GGA-PBEsol predicts that WO3 (tungsten(VI) oxide) (space group #14) has a CBM effective mass of 0.46 m0. GW (G₀W₀@PBE) gives InAl2P3 (space group #156) a computed lowest direct bandgap of 2.844 eV. RPBE predicts that GaTaC2 (space group #186) has a wavenumber of the lowest-lying optical phonon at the Brillouin zone centre (negative if imaginary) of 67.30 1/cm and a ⟨ε∞⟩ of 13.85. GGA-PBEsol gives ordered Cd0.75Zn0.25S (space group #6) (on the lattice of Cd3ZnSe4) a directionally averaged hole effective mass (harmonic mean) of 0.331 m0. r²SCAN predicts that Ru5Cu2Al7 (space group P4/mmm) (+2.4% biaxial strain in the (001) plane, other dimensions held) (remark: doubtful) has an E(ε) − E(0) of 20.08 meV atom⁻¹. Experimentally, HgS (phase not stated) has a formation enthalpy of -58.16 kJ/mol, or -0.3014 eV/atom (298 K). GGA-PBE gives HgS (space group P63/mmc) (remark: doubtful: it includes the strain energy of another functional's geometry) a ΔEf of 0.09 eV/atom. GGA-PBE gives V2AgO4 (space group #141) (spins alternating (001) planes) a density of states within about 0.4 eV of the Fermi energy of 0.816 states/eV per atom, a maximum atom-resolved spin moment of 1.309 Bohr magnetons and a relative energy vs. FM start of 40.56 meV per V atom. r2SCAN+rVV10 predicts that CdCl2-type cobalt(II) chloride has a net magnetization of 1.00 Bohr magnetons per atom. GGA-PBE gives YScO3 (space group P63/mmc) (-1.5% biaxial strain in the (0001) plane) an out-of-plane strain ε⊥ for the (0001) orientation of 1.393 %. GGA-PBEsol gives SbAs (antimony arsenide) (space group #160) (remark: without LO-TO splitting) a highest Γ-point phonon frequency of 171 1/cm. r²SCAN gives K2NaCr3F12 (space group #166) a computed E_CBM − E_VBM over the mesh k-points only (may exceed the true Eg, taken as 0 if below 0.1 eV) of 2.18 eV. r²SCAN predicts that ordered CdAl1.5Ga0.5S4 (space group #5) (+4.5% biaxial strain in the (010) plane) has a CBM effective mass of 0.26 m0.